Computed values

r2SCAN run on tetragonal CaNi4Si6 [I-42m], (001) surface plane, 8.4 Å film finished: mean distance to the nearest neighbour = 2.309 Å, distance between the film's outermost nuclei = 7.758 Å, shortest distance between two atoms = 2.164 Å